OH-terminated Si(111) (one OH per top-layer Si), etch step (*Si)3Si(OH) + HCl(g) → (*Si)2SiCl(OH) + *SiH (HCl breaking the Si-Si back bond), lateral cell size: 1.15 nm²; r²SCAN+rVV10 (remark: the saddle covers only a later part of the step); ΔE_ZPE, adsorbed reactant to TS -0.09 eV; ZPE correction to ETS (referenced to the separated reactants) -0.06 eV